Computed values

Crystal; Symmetry; Theory; Wavelength (dip in reflectance) [nm]; Reflectance (dip in reflectance) [%]
TaIr; Pmma, orthorhombic; r²SCAN; 690; 50